Simulation summary

| Formula | Space group | Functional | Remark | Heat of formation [eV per atom] | experiment |
|---|---|---|---|---|---|
| LaMg | Imma | LAK | doubtful: it includes the strain energy of another functional's geometry | -0.11 | LaMg (β-brass type, Pm-3m): formation enthalpy -24.3 kJ/mol, or -0.126 eV/atom (292 K) |